Calculated properties

formula, space group, system, method, remark, result, expt.
AgCsBr2(0 1 0), No. 63, "Br-terminated, with Cs beneath", r2SCAN+rVV10, -, surface energy σ 0.19 J/m², -
Y6W0.75Te0.25O12, No. 148, random solid solution, r2SCAN meta-GGA, -, mean separation between nearest-neighbor tungsten and oxygen atoms 1.94 Å; mean separation between nearest-neighbor tellurium and oxygen atoms 1.95 Å, -
hexagonal diamond silicon, -, phosphorus on a lattice site (P_Si), HSE06 hybrid DFT, -, trap level Et − Ev (0/+1) 0.94 eV; trap depth Ec − Et (0/+1) 0.03 eV, "Si (Fd-3m): defect level above the valence band = 1.056 eV (for P, donor); Si (cubic, Fd-3m): defect level below the conduction band = 45 meV, or 0.045 eV (for P, 298 K, donor)"
Cd3ZnSe4, P-43m, self-trapped hole, r2SCAN+rVV10, no self-trapped carrier was found, polaron self-trapping energy 0.00 eV, -
InMn2AgTe4, No. 121, "neutral manganese vacancy (V_Mn), manganese chemical potential at its upper limit", r2SCAN+rVV10, -, defect formation enthalpy ΔHf 2.44 eV, -
W4ZrO12(1 1 0), No. 139, "O-terminated, with 2 W beneath", r2SCAN meta-GGA, -, vacuum work function 3.18 eV, -
Ca4NiO6, R-3c, Ca on Ni's site, r2SCAN with HSE06 band edges, further charges may be stable, "ZPL of the conduction-band-to-defect transition (initial charge state -1) 1.79 eV; Franck-Condon shift dFC for capture of an electron by a center of charge -1 0.62 eV; average phonon energy for electron capture in charge state -1 47 meV; lower-bound Huang-Rhys factor for capture of an electron by the defect with charge -1 13.2; classical NMP barrier (e⁻ capture, initial charge state -1) 0.54 eV; emission peak energy for radiative electron capture in charge state -1 1.17 eV", -
BiGaPd2Zr2(0 0 1), No. 122, "Zr-terminated, with GaBi beneath, from the bulk band edges", r2SCAN meta-GGA, -, E_vac − E_VBM 4.16 eV, -
BaGe5(0 1 1), No. 74, "Ge-terminated, with Ge and Ge beneath", r2SCAN meta-GGA, -, surface energy σ 0.63 J/m², -
SmRh3B, Pm-3m, "(111) surface, ending in B over SmRh3 and, on the other side, ending in SmRh3 over B", r2SCAN meta-GGA, -, surface energy averaged over both terminations 2.12 J/m²; average tensile surface stress (τ11 + τ22)/2 1.9 N/m, -
moganite (silicon dioxide), No. 15, "oxygen-site carbon (C_O), site (0.21, 0.43, 0.69), multiplicity 8, Wyckoff letter f", r2SCAN with HSE06 band edges, further charges may be stable, trap level Et − Ev (-2/-1) 5.29 eV; trap depth Ec − Et (-2/-1) 2.49 eV, -
ordered Ga0.25Al0.75N, No. 215, aluminum vacancy (V_Al), r2SCAN with HSE06 band edges, -, trap level Et − Ev (-3/-2) 3.51 eV; trap depth Ec − Et (-3/-2) 1.12 eV, -
beta-germanium(IV) sulfide, -, "sulfur-site fluorine (F_S), Wyckoff site 4e at 0.22, 0.04, 0.38, growth conditions giving the lowest defect formation energy", r2SCAN+rVV10 with HSE06 band edges, further charges may be stable, energy of defect formation with the Fermi level at the gap centre 1.21 eV, -
stannous oxalate(2 0 -3), No. 15, "O-terminated, with C beneath, from the bulk band edges", r2SCAN+rVV10, -, E_vac − E_VBM 6.55 eV, -
TaTlS3(0 0 1), No. 62, "S-terminated, with Tl beneath, from the bulk band edges", r2SCAN meta-GGA, -, electron affinity χ 4.88 eV, -
gallium(II) selenide, No. 12, -, r2SCAN+rVV10, -, layer thickness d (between outermost atomic centres) 5.22 Å; d_interlayer (bulk) 7.08 Å; shortest distance between atoms in adjacent layers 3.71 Å, -
zirconium triselenide(1 0 0), No. 11, "Se-terminated, with Se and Zr beneath, from the bulk band edges", HSE06 hybrid DFT, -, electron affinity χ 4.39 eV, -
GaNi2Ti2Sb(1 1 2), No. 122, "Ti-terminated, with Ti and 2 Ni beneath, from the bulk band edges", HSE06 hybrid DFT, -, E_vac − E_VBM 4.02 eV, -
aluminium sulphide(1 1 0), No. 141, "terminated by a half layer of Al, with Al3S6 beneath", r2SCAN meta-GGA, -, "surface relaxation Δz of the outer Al atoms (relative to the slab center, outward positive) -1.60 Å", -
CaxSr1−xMoO4 (x = 0.35), No. 88, random solid solution, HSE06 hybrid DFT, -, calculated fundamental gap including spin–orbit effects 5.10 eV; calculated band-gap bowing 0.08 eV, -
hexagonal iron germanide, -, "neutral iron vacancy (V_Fe), iron chemical potential at its upper limit", r2SCAN meta-GGA, -, unrelaxed E_form 0.98 eV; change in net magnetic moment 2.6 Bohr magnetons, -
Cu2MnSiSe4, Pmn21, "(110) surface, ending in MnSe over CuSe", r2SCAN meta-GGA, -, sphere-integrated magnetic moment of the topmost manganese atoms 4.24 Bohr magnetons, -
BiCaS2F(1 0 0), No. 129, "BiCaS2F-terminated, with BiCaS2F beneath, from the bulk band edges", r2SCAN+rVV10, -, electron affinity χ 3.96 eV, -
ordered Mg0.2Cd0.8S, No. 82, magnesium-site lithium (Li_Mg), r2SCAN+rVV10 with HSE06 band edges, -, "ZPL of the conduction-band-to-defect transition (initial charge state 0) 2.14 eV; Franck-Condon shift dFC for capture of an electron by a center of charge 0 0.61 eV; average phonon energy for electron capture in charge state 0 22 meV; lower-bound Huang-Rhys factor for capture of an electron by the defect with charge 0 27.1; classical NMP barrier (e⁻ capture, initial charge state 0) 0.96 eV; emission peak energy for radiative electron capture in charge state 0 1.53 eV", -